First-principles data

| formula | system | method | remark | average H–N ICOHP of added H bonded to 1 N [eV] | average covalent bond order ICOBI between H and N for newly added H bonded to 1 N |
|---|---|---|---|---|---|
| (0001)-oriented AlN with OH (θ = 0.75) and H2O (θ = 0.25) preadsorbed on separate top Al atoms, plus HCl adsorbed at an areal density of 8.0 × 10¹⁴ cm⁻² | 1.00 nm^2 surface supercell | r²SCAN+rVV10 | a rebuilt layer, which a real surface needn't reach; from a provisional projection; the polar slab has an unscreened field; the starting surface has a lower form | -9.06 | 0.82 |